Computed values

crystal; system; method; remark; computed widest DOS gap near the Fermi level EF [eV]
SiP; neutral Si-on-P antisite (site 1 of 3) in a sheet, 36-atom cell; HSE06@PBE; doubtful; 1.339